DFT results

DFT-HSE06 gives TaNiCu4 [#216] (remark: without LO-TO splitting) a highest Γ-point phonon frequency of 398 cm-1.